Simulation summary

At the PBEsol level, the FeTi3N(110) surface in Cmcm, orthorhombic (5.7 Å film) shows a work function of 3.10 eV. According to HSEsol, the AlZnBaSi2(100) surface in I-4m2, tetragonal (8.9 Å film) has a work function of 3.46 eV. At the r2SCAN+D3(BJ)-ATM level, the Zn2CuAu(100) surface in Pmmn, orthorhombic (8.8 Å film) shows a work function of 4.76 eV. At the r2SCAN level, the (100) surface of Pd8AuIn2 in C2/m (13.4 Å film) shows a work function of 4.47 eV. At the PBEsol level, the Mn2NbZr(110) surface in Fm-3m, cubic (8.7 Å film) shows a work function of 4.28 eV. At the r2SCAN+SOC level, the SnAgBa(100) surface in P4/nmm, tetragonal (9.7 Å film) shows a work function of 2.95 eV. According to PBEsol, a (11-20) thin film of CuO2Br (about 9 Å thick (on the ordered crystal's own axes), with Co for the outermost Cu) has a work function of 5.70 eV. At the optB88-vdW level, the Mo2Ta2CN(10-10) surface in P-3m1, trigonal (13.4 Å film) shows a work function of 3.77 eV.